Calculated properties

amorphous Ti0.7Sr0.3O1.7 on 4H-SiC
functional: dielectric-dependent PBE0
remark: a learned potential made the glass
calculated forbidden gap width of the dielectric: 5.09 eV

LaSF(001) grown on Ge(100)
functional: r²SCAN+rVV10
minimum atom–atom distance between film and substrate: 2.47 Å
interface dipole: -0.276 eV